DFT results

Within r2SCAN+rVV10, the band of the wag of SiH2 bonded to Ge and Si (one mode per cell) at the reacting site after the step Si2H6(g) → Si2H5* + H* (at the two atoms of one dimer (bare Si and bare Ge)) on otherwise H-covered Si(001)-2×1 (2.4 nm² cell) (remark: the product may have lower forms) is found to have a wave number (harmonic) of 691 1/cm and a harmonic frequency with H replaced by D of 524 1/cm.
A hydrogen–hafnium defect pair (H_{i}–Hf_{Si}) in α-quartz O2Si (space group P3221) (charge -1, C1 symmetry, local vibrational mode: the highest of 4, mainly a stretch of Hf-H) was studied in PBEsol at r2SCAN's lattice, where its harmonic frequency calculated in the 72-atom host supercell with one k-point equals 1599 1/cm.